NbTaSe (P4/nmm, No. 129) / PET-OMAD-S (machine-learned potential) (remark: doubtful: it includes the strain energy of another functional's geometry) / enthalpy of mixing ΔH_mix from the P4/nmm end members Ta2Se and Nb2Se: -25.29 meV atom⁻¹